| Crystal | Space group | Theory | Remark | Result |
|---|---|---|---|---|
| LuSi | Cmcm | PBEsol + defect scattering theory | not checked against measurements; this defect holds the excess only above a site fraction of about 2e-15 at 400 °C | residual resistivity per at.% excess Si (dilute limit, off-center Si on the Lu site as the compensating defect) 42.8 uOhm cm |
| NiSi<sub>2</sub> | Fm-3m | RPBE + defect scattering theory | not checked against measurements; the real crystal may never be dilute in its defects | residual resistivity per at.% excess Si in the dilute limit, with Ni vacancies as the compensating defect 20.1 uOhm cm |
| SiZr | Cmcm | RPBE + defect scattering theory | not checked against measurements; this defect holds the excess only above a site fraction of about 7e-11 at 400 °C | residual resistivity per at.% excess Si (dilute limit, off-center Si on the Zr site as the compensating defect) 32.7 uOhm cm |
| ScSi | Cmcm | PBEsol + defect scattering theory | not checked against measurements; this defect holds the excess only above a site fraction of about 5e-15 at 400 °C | residual resistivity per at.% excess Si (dilute limit, off-center Si on the Sc site as the compensating defect) 37.0 uOhm cm |